Calculated properties

| Compound | Space group | Method | Interionic electron-transfer cost normalised to the hopping-induced spread of the orbitals | Frontier d-band interaction-to-bandwidth ratio U/W (cRPA) | U_cRPA (frontier d bands) [eV] |
|---|---|---|---|---|---|
| CaV2O5 | Pmmn, #59 | constrained RPA (on r2SCAN's bands without spin) | 2.38 | 2.33 | 2.9 |